- rutile GeO2 (P4_2/mnm), germanium vacancy (V_Ge), charge 0, spin 1, about Cs symmetry, nucleus: Ge with 6 O at 1.73 to 2.17 Å, 2.96 Å from the atom with the most spin: r2SCAN on HSE06 geometries (remark: a lower, rearranged state exists; the state is in doubt; the ground state is unsure) quadrupole coupling eQVzz/h of ⁷³Ge 51.3 MHz, net spin on the atom (in its Voronoi cell) 0.006 electrons